First-principles data

baddeleyite (zirconia), complex formed by gallium substituting for zirconium and tantalum substituting for zirconium, charge +1, spin 1/2, about C1 symmetry, nucleus: Ga with 6 O at 1.91 to 2.15 Å, part of the defect, 2.15 Å from the atom with the most spin / r2SCAN on HSE06 geometries (remark: a lower, rearranged state exists; the isotropic part lacks core polarization; in a test radical the isotropic part was over 25% off the all-electron value) / Fermi contact term for ⁶⁹Ga: -45.6 MHz / axial hyperfine coupling constant b of ⁶⁹Ga (with A∥ = a + 2b): -0.97 MHz
F diffusion along the Σ11 (332)[1-10] symmetric tilt grain boundary in bcc Mo / RPBE (remark: the same calculation in r2SCAN missed its lab check) / Em of interstitial F along [1-10]: 1.89 eV / Em of interstitial F along [11-3]: 0.90 eV
amorphous SiO2 with 4.1 Si-CH3 per nm², band of the antisymmetric Si-C stretch of CH3 bonded to Si (mixed with the rock of CH3 bonded to Si; motion of the slab's own bonds; one mode per cell), 1.5 nm² cell / GGA-PBEsol (remark: one small patch, and a learned potential made the glass) / average bond length for the stretching mode: 1.850 angstrom
bilayer of MoSiGeN4 (N-Ge-N-Mo-N-Si-N from the bottom) on MoSiGeN4 (N-Si-N-Mo-N-Ge-N from the bottom) sliding from AbBcBbA BaAcAaB to AbBcBbA CbBaBbC stacking, sites lettered from the bottom, anions in capitals / r2SCAN+rVV10 (remark: not checked against measurements) / peak interlayer shear stress (out of AbBcBbA BaAcAaB stacking): 1137 MPa
tetragonal (P42/nmc) ZrO2 with La on 3.12% of the cation sites and V on 3.12% of the cation sites, stress-free, one quasi-random Zr30LaVO64 cell / r2SCAN+rVV10 / density ρ: 6.039 g/cm3 / effective polar optical phonon frequency: 226 cm-1
gas-phase reaction Pt(CO)3(PF3) → Pt(CO)2(PF3) + CO / a collision-limit estimate on PBE0-D3(BJ) (remark: not checked against measurements) / upper-limit estimate of log10(k∞ / s⁻¹) at T = 200 °C: 9.9 / upper-limit estimate of log10(k∞ / s⁻¹) at T = 300 °C: 11.4 / upper-limit estimate of log10(k∞ / s⁻¹) at T = 400 °C: 12.4
a-In–Ga–Zn–O with cation ratio In:Ga:Zn = 2:3:1, In atom (neighbours O at 2.08, 2.12, 2.25 and 2.27 Å; H at 1.75 Å; nearest metal Ga at 3.28 Å; 1.75 Å from the defect) at an O vacancy with one H 2.9 Å away (charge -1; as H on metal; the missing O was bonded to 1 In and 2 Ga; the metals nearest to the vacant site are Ga at 1.4 Å, Ga at 1.6 Å, In at 2.2 Å, Ga at 2.8 Å and Ga at 3.5 Å) / r²SCAN (remark: such values missed their lab check, which had only other elements; a learned potential made the glass; metals trap two of the electrons, and in HSE06 such forms are almost never as stable as charge +1) / ¹¹⁵In quadrupole coupling C_Q (eQV_zz/h): -364 MHz / η (EFG): 0.09
4H-silicon carbide (P6_3mc), complex formed by boron substituting for silicon and magnesium substituting for silicon, 4H polytype, charge -2, spin 1/2, on the quasi-cubic site of Si and the quasi-cubic site of Si, about C1 symmetry, nucleus: Si with 4 C at 1.87 to 1.90 Å, 1.87 Å from the atom with the most spin / PBEsol on HSE06 geometries / spin density integrated over the atom's Voronoi cell: 0.011 electrons
wurtzite GaN (P63mc), Ca on Ga's site next to P on N's site, net spin 1 μB at charge +2 and 0 μB at charge +1, in a metastable form at charge +1 / HSE (remark: it has rearranged away from the named sites; one charge is never the lowest (negative U)) / (+2/+1) double donor level above the valence band: 0.75 eV / (+2/+1) double donor level below the conduction band: 2.46 eV
amorphous La2Si2O7 network, reaction La-O + NH3 → La-NH2 + H-O of one molecule with one La-O bond, at one 2.64 Å bond picked as typical, with the attacked La bonded to 8 O, and the leaving O to 1 Si and 3 La at angles of 94°, 98° and 113° to the bond / PBE0-D3(BJ) on r2SCAN+rVV10 geometries (remark: the same calculation in r2SCAN+rVV10 missed its lab check on reaction energies; a learned potential made the glass; other bonds change too; the search is unsure in glasses with a metal; the attacked bond doesn't fully break) / ΔEr with respect to the isolated gas molecule and the empty glass host (exothermic if < 0): 1.00 eV
monoclinic hafnium oxide, complex formed by sulfur substituting for oxygen and strontium substituting for hafnium, charge +1, spin 1/2, on the O site with 3 Hf at a mean 2.08 Å, about C1 symmetry, nucleus: Hf with 6 O at 2.02 to 2.21 Å and 1 S at 2.49 Å, 2.49 Å from the atom with the most spin / HSE (remark: this charge is never the stable one; the isotropic part lacks core polarization) / ¹⁷⁷Hf Fermi contact hyperfine interaction: -11.8 MHz / axial part (A∥ − A_iso)/2 of the ¹⁷⁷Hf hyperfine tensor: -0.80 MHz
a-In–Ga–Zn–O with cation ratio In:Ga:Zn = 3:2:1, Ga atom (bonded to 5 O at 1.87 to 2.15 Å), defect-free, quenched sample 6 / LAK on r2SCAN geometries (remark: such values missed their lab check; a learned potential made the glass) / nuclear quadrupole coupling constant C_Q of ⁷¹Ga: -12.0 MHz
amorphous GeSe, reaction Ge-Se + CH3OH → Ge-OCH3 + H-Se of one molecule with one Ge-Se bond, at one 2.4 Å bond picked as typical, with the attacked Ge bonded to 2 Se and 2 Ge, and the leaving Se to 2 Ge at an angle of 96° to the bond, at the transition state / r2SCAN+rVV10 (remark: a learned potential made the glass) / wavenumber of the imaginary mode with the remaining glass immobilised: 811 cm-1 / separation between the Ge under attack and the departing Se: 2.55 angstrom / distance from the molecule-derived O to the attacked Ge site: 1.95 angstrom / distance between the O of the molecule and the transferred H: 1.49 angstrom / d(Se_leaving–H_transferred): 1.62 angstrom
monoclinic InAl7N8 (Cm), strontium substituting for aluminum, an ordered alloy, on the 2a site with 4 N neighbours at a mean 1.91 Å / r2SCAN with HSE06 band edges + a polaron self-interaction correction (remark: this method missed its lab check on levels) / ZPL of the conduction-band-to-defect transition (initial charge state 0): 3.12 eV / dFC (electron capture, initial charge state 0): 0.64 eV / mean energy of the phonons coupled to electron capture by a center of charge 0: 67 meV / lower bound on the Huang–Rhys factor S for electron capture in charge state 0: 9.5 / classical barrier for nonradiative electron capture in the 0 charge state: 2.42 eV / emission linewidth at 300 K for electron capture by the 0 charge state: 0.52 eV
a-In–Ga–Zn–O with cation ratio In:Ga:Zn = 1:3:6, O atom (bonded to 1 In and 2 Zn; 2.87 Å from the defect) at an O vacancy holding one H (charge +1; as H on metal; the missing O was bonded to 4 Zn; nearest metals Zn at 1.8 Å, Zn at 2.1 Å, Zn at 2.7 Å, Zn at 2.8 Å and Ga at 3.5 Å) / HSE06 on r2SCAN geometries (remark: such values missed their lab check; a learned potential made the glass) / NQCC C_Q for ¹⁷O: 5.06 MHz
reactant complex of the gas-phase protolysis Ta(N(CH3)2)5 + CH3CH(CH3)OH → Ta(CH3CH(CH3)O)(N(CH3)2)4 + HN(CH3)2, singlet / ωB97M-V//ωB97X-D3(BJ) (remark: not checked against measurements) / ΔH_298 with respect to the isolated reactants: -40.0 kJ/mol